Computed values

Calculations on CrZrHfN3 in P3m1 (on the lattice of CrTiHfN3) with DFT-PBE yield a net magnetic moment μ of 0.00 Bohr magnetons per atom. Calculations on LuGe₂TaO₆ in Fm3̄m, No. 225 with MACE-MPA-0 (machine-learned potential) yield a formation energy per atom of -2.11 eV atom⁻¹.